Simulation summary

crystal & symmetry & method & valence-band spin splitting [meV] & k-linear spin-splitting coefficient of the valence band [eV Å] & magnitude of the conduction-band spin splitting [meV] & conduction band spin splitting parameter α$_c$ [eV Å] \\
\hline
Cs2BaPbF6 & Fm-3m & r2SCAN + spin-orbit coupling & 0.00 & 0.00 & 0.00 & 0.00 \\